First-principles data

1. Y₂MgIn₃ in No. 69: r2SCAN interband ε2 (3 eV) 16, interband ε2 (5 eV) 5.9
2. WAl₄ in No. 8: r2SCAN elastic constant (C46) -17.3 GPa
3. SrBeAsH in No. 156: r²SCAN shifted to the HSE06 gap refractive index at long wavelengths 2.74, electronic permittivity 7.53, refractive index at 589 nm 3.01, birefringence at long wavelengths 0.164, birefringence at 589 nm 0.188, onset of direct absorption at 1 per μm 3.05 eV
4. LaZrAs₂ in No. 166: r2SCAN quadrupole coupling size (Zr) 7.92 MHz, highest NQR line (Zr) 2.38 MHz, field gradient Vzz (As) -0.71 ×10²¹ V/m², field gradient's asymmetry (As) 0.00, quadrupole coupling size (As) 5.34 MHz, highest NQR line (As) 2.67 MHz
5. SrPdAuAl2 in P4/nmm: r2SCAN states at the Fermi level per eV per atom of its element (Sr 4d) 0.43, states at the Fermi level per eV per atom of its element (Pd 4d) 0.19, states at the Fermi level per eV per atom of its element (Au 5d) 0.082, states at the Fermi level per eV per atom of its element (Al 3p) 0.48
6. MgZn₂Al₆ in No. 12: r2SCAN shear modulus 30.5 GPa, Young's modulus 81.4 GPa, Poisson ratio 0.33, density 3.60 g/cm³, hydrostatic bulk modulus 81.0 GPa, universal anisotropy index 0.20
7. Zr₃Cu₃Al₂ in No. 189: r2SCAN interband ε2 (0.5 eV) 56, interband ε2 (0.75 eV) 45, interband ε2 (1 eV) 35, interband ε2 (1.25 eV) 25, interband ε2 (1.5 eV) 21, interband ε2 (2 eV) 21
8. TbYCF₂ in No. 156: r2SCAN formation energy -2.71 eV per atom
9. Bi₂Sn₂Te₅ in No. 164: r²SCAN+rVV10 shear modulus 18.2 GPa, Young's modulus 45.6 GPa, Poisson ratio 0.25, density 7.04 g/cm³, hydrostatic bulk modulus 28.3 GPa, universal anisotropy index 2.1
10. Ba₆Zn₂Ga in No. 69: r²SCAN+rVV10 bulk modulus 16 GPa
11. NiAs-type TiAs: r2SCAN mean Bader basin volume (Ti) 10.4 Å³, mean Bader basin volume (As) 24.8 Å³
12. Na2TlPbCl6 in R3: r²SCAN+rVV10 formation energy -1.53 eV per atom
13. SrY₂Ir₉ in No. 166: r2SCAN permittivity at 633 nm (ε1) -10, permittivity at 633 nm (ε2) 33
14. SmB₆O₈[B(OH)₃](OH)₅ in No. 2: r²SCAN+rVV10 mean Bader charge (Sm) 2.33 e, mean Bader charge (H) 0.65 e, mean Bader charge (B) 2.44 e, mean Bader charge (O) -1.54 e
15. Y3PtIn5 in P-62m: r2SCAN states at Fermi level with spin-orbit coupling 0.27 per eV per atom
16. Hf₄Rh₅In in No. 123: r2SCAN reflectance (450 nm) 38 %, reflectance (550 nm) 39 %, reflectance (633 nm) 46 %, reflectance (650 nm) 49 %